DFT results

We ran r²SCAN on Mn at the (11-22)[1-100] symmetric tilt grain boundary of hcp Ru (solute replacing Ru at 2.3 Å from the GB plane, coverage of 1 atom per 0.95 nm²) (remark: this method missed its lab check) and found that its energy change on moving the solute from a substitutional site in bulk Ru to the segregation site is -0.04 eV.